Computed values

## SnGeO4 (Pmmm)
rigid-ion Morse (force field) results
remark: without LO-TO splitting
top zone-centre optical mode: 940 cm-1

## In2AlNSb2 (P3m1), P = 2 GPa
PBEsol results
c-axis resistivity scaling figure of merit (ρ_0λ): 89.97 10⁻¹⁶ Ω m²